Simulation summary

tetragonal Pd1 Ta1 (#123), (101) surface plane, 11.5 Å thick film by HSE06 => work function φ 4.7 eV
hexagonal Ga1 Mg2 (#189), Ca-for-Mg substitution (Ca$_\text{Mg}$) (13-fold site), 1 out of 18 by TM (remark: doubtful) => electronic DOS in a window of about ±0.4 eV centered on the Fermi energy 0.334 states/eV per atom